Computed values

Q: What does PET-OMat-S (machine-learned potential) give for W2IrRh5 [Amm2]?
A: The transverse acoustic velocity vT in polycrystalline form is 3.130 km s⁻¹ and the Debye temperature derived from elastic moduli is 427.2 K.

Q: What does DFT (PBEsol) give for ZrCuSn [P63/mmc]?
A: The transverse acoustic velocity vT in polycrystalline form is 2.847 km s⁻¹ and the Debye temperature derived from elastic moduli is 359.0 K.

Q: What does PET-OMat-S (machine-learned potential) give for Ti6Cu2RuZn3 [Cmmm]?
A: The transverse acoustic velocity vT in polycrystalline form is 2.597 km s⁻¹ and the Debye temperature derived from elastic moduli is 351.5 K.

Task: estimate the DFT (PBEsol) result for orthorhombic GaSeS [#53] (remark: doubtful: it relaxed to a cell whose proportions differ from the given one's by over 8%).
Answer: transverse acoustic velocity vT in polycrystalline form 1.941 km s⁻¹ and Debye temperature derived from elastic moduli 226.3 K

Task: estimate the DFT (PBEsol) result for trigonal Na₄Se₃S [#156].
Answer: transverse acoustic velocity vT in polycrystalline form 1.986 km s⁻¹ and Debye temperature derived from elastic moduli 228.7 K

Task: estimate the DFT (PBEsol) result for orthorhombic PbMg₃Se₂Te₂ [#38].
Answer: transverse acoustic velocity vT in polycrystalline form 1.611 km s⁻¹ and Debye temperature derived from elastic moduli 172.4 K

Q: What does MACE-MPA-0 (machine-learned potential) give for orthorhombic Mo₃WIr₂Ni₂ [#42]?
A: The transverse acoustic velocity vT in polycrystalline form is 2.887 km s⁻¹ and the Debye temperature derived from elastic moduli is 398.1 K.

Q: What does DFT (PBEsol) give for monoclinic K₂Pb₂S₃ [#12]?
A: The transverse acoustic velocity vT in polycrystalline form is 1.478 km s⁻¹ and the Debye temperature derived from elastic moduli is 154.2 K.

Q: What does HSE06 hybrid DFT give for orthorhombic RhGaS [#31]?
A: The transverse acoustic velocity vT in polycrystalline form is 3.182 km s⁻¹ and the Debye temperature derived from elastic moduli is 417.3 K.

Q: What does HSE06 hybrid DFT give for TaCoNi [Imma]?
A: The transverse acoustic velocity vT in polycrystalline form is 2.926 km s⁻¹ and the Debye temperature derived from elastic moduli is 420.2 K.

Task: estimate the SOGGA result for orthorhombic IrAlS [#31].
Answer: transverse acoustic velocity vT in polycrystalline form 3.038 km s⁻¹ and Debye temperature derived from elastic moduli 402.0 K

Task: estimate the DFT (PBEsol) result for orthorhombic Y₂RuSi [#38].
Answer: transverse acoustic velocity vT in polycrystalline form 2.344 km s⁻¹ and Debye temperature derived from elastic moduli 283.1 K